crystal  system  functional  remark  a_iso(¹¹B) [MHz]  ¹¹B anisotropic hyperfine constant b (A∥ = a + 2b) [MHz]
c-BN  B vacancy, charge -2, spin 1/2, about C3v symmetry, nucleus: B with 4 N at 1.56 Å, 3.83 Å from the atom with the most spin, mean of 3 alike  r2SCAN on HSE06 geometries  in a test radical the isotropic part was over 25% off the all-electron value  1.78  0.85